First-principles data

| Formula | Symmetry | Case | Functional | Remark | Result |
|---|---|---|---|---|---|
| Sc2Nb3Al2Si2 | Pnma | (101) surface | r2SCAN | on (101), C next to Nb and Sc, H to Nb | dissociative adsorption barrier of gas-phase CH4 (r2SCAN) 0.34 eV; dissociation barrier of adsorbed CH4 (r2SCAN) 0.63 eV; r²SCAN transition state energy for dissociative chemisorption of CH4 0.34 eV |
| HfNi10ZnGa8 | I4/m | (312) surface | r2SCAN | on (312), C next to Hf, H to Hf and Ni | dissociative adsorption barrier of gas-phase CH4 (r2SCAN) 0.60 eV; dissociation barrier of adsorbed CH4 (r2SCAN) 0.93 eV; r²SCAN transition state energy for dissociative chemisorption of CH4 0.60 eV; E_ads(dissociated CH4, adjacent fragments, r2SCAN) 0.14 eV |
| Ir2 S1 Sn1 Te2(001) | P2_1, no. 4 | - | r2SCAN | on (001), next to Ir | dissociative adsorption barrier of gas-phase CH4 (r2SCAN) 0.21 eV; dissociation barrier of adsorbed CH4 (r2SCAN) 0.37 eV; r²SCAN transition state energy for dissociative chemisorption of CH4 0.21 eV; E_ads(dissociated CH4, adjacent fragments, r2SCAN) -0.04 eV |
| B6 C6 Ca2 Th1(001) | Pbam, no. 55 | - | r2SCAN | on (001), next to Th | dissociative adsorption barrier of gas-phase CH4 (r2SCAN) 0.28 eV; dissociation barrier of adsorbed CH4 (r2SCAN) 0.53 eV; r²SCAN transition state energy for dissociative chemisorption of CH4 0.28 eV |
| cation-ordered orthorhombic zinc titanium nitride(100) | - | - | r2SCAN | on (100), C next to Ti, H to N and Ti | dissociative adsorption barrier of gas-phase CH4 (r2SCAN) 0.28 eV; dissociation barrier of adsorbed CH4 (r2SCAN) 0.75 eV; r²SCAN transition state energy for dissociative chemisorption of CH4 0.28 eV |
| Ge2 Rh2 Th1(001) | I4/mmm, no. 139 | - | r2SCAN | on the Th side of (001), next to Th | dissociative adsorption barrier of gas-phase CH4 (r2SCAN) 0.97 eV; dissociation barrier of adsorbed CH4 (r2SCAN) 1.12 eV; r²SCAN transition state energy for dissociative chemisorption of CH4 0.97 eV; E_ads(dissociated CH4, adjacent fragments, r2SCAN) -0.34 eV |
| Ca5 N3(100) | C2/m, no. 12 | - | r2SCAN | on (100), C next to Ca, H to Ca and N | dissociative adsorption barrier of gas-phase CH4 (r2SCAN) 0.39 eV; dissociation barrier of adsorbed CH4 (r2SCAN) 0.46 eV; r²SCAN transition state energy for dissociative chemisorption of CH4 0.39 eV |
| Sc3Zr2Sn3 | P63/mcm | (0001) surface | r2SCAN | on (0001), next to Zr | dissociative adsorption barrier of gas-phase CH4 (r2SCAN) 0.42 eV; dissociation barrier of adsorbed CH4 (r2SCAN) 0.67 eV; r²SCAN transition state energy for dissociative chemisorption of CH4 0.42 eV |